{"formula": "HgCd₂Te₃", "sg": "Pmn2₁", "case": "(010) surface plane, 13.8 Å film", "xc": "hybrid DFT (HSE06)", "calculated Eg [eV]": 1.76}
{"formula": "Ru₃Cu₂O₈", "sg": "C2/m", "case": "(100) surface plane, 4.7 Å film", "xc": "DFT (r2SCAN)", "remark": "doubtful", "density of states N(E) averaged over approximately EF ± 0.2 eV [states/eV per atom]": 0.428, "largest local spin magnetic moment μ_spin [μ_B]": 1.163}
{"formula": "Cu₂MnMgS₄", "sg": "I4̄2m", "xc": "PBEsol+DMFT", "remark": "doubtful: differences from other cells or methods may come from unequal k-meshes, smearings or other settings", "largest screened d-shell local moment in the paramagnetic phase [μ_B]": 3.575, "maximum instantaneous local moment of a d shell [μ_B]": 3.788}
{"formula": "AgZr₄", "sg": "I4/m", "case": "(110) surface plane, 10.0 Å film", "xc": "DFT (LDA)", "density of states N(E) averaged over approximately EF ± 0.2 eV [states/eV per atom]": 1.465}
{"formula": "SnSb₂Te₄", "sg": "R3̄m", "case": "Cl substituting for Te (ClTe) (3-fold site), 1 in 16", "xc": "r²SCAN+rVV10", "substitutional energy [eV]": -0.17}
{"formula": "ordered Sn₀.₅Ge₀.₂₅Si₀.₂₅", "sg": "C2/m", "xc": "PET-OMat-S (machine-learned potential)", "mean atomic volume [Å^3/atom]": 29.0}
{"formula": "ordered Ba₀.₂₅Sr₀.₇₅O", "sg": "Pm3̄m", "case": "As substituting for O (AsO) (next to 6 Sr), 1 in 16", "xc": "r²SCAN+D4", "total spin magnetic moment of the cell [μ_B]": 1}
{"formula": "Cs₂TeCl₄I₂", "sg": "I4/mmm", "case": "(101) surface plane, 12.5 Å film", "xc": "hybrid DFT (HSE06)", "calculated minimum direct band gap [eV]": 2.764}